HSE06 predicts that a Zn substitutional on Ga paired with a Zn substitutional on Ga in wurtzite GaN in P63mc (charge 0, spin 1, about Cs symmetry, nucleus: Ga with 4 N at 1.92 to 1.96 Å, 3.83 Å from the atom with the most spin) (remark: probably depends on the cell's size) has a ⁶⁹Ga quadrupolar coupling constant C_Q of -10.7 MHz, an EFG asymmetry parameter η of 0.72, a N↑ − N↓ in the atom's Voronoi cell of -0.004 electrons, a s-projected spin magnetization within the atom's PAW sphere of -0.004 electrons, a p-orbital spin population in the atom's PAW sphere of -0.004 electrons and an atomic d spin population ρ_d (PAW sphere) of 0.008 electrons.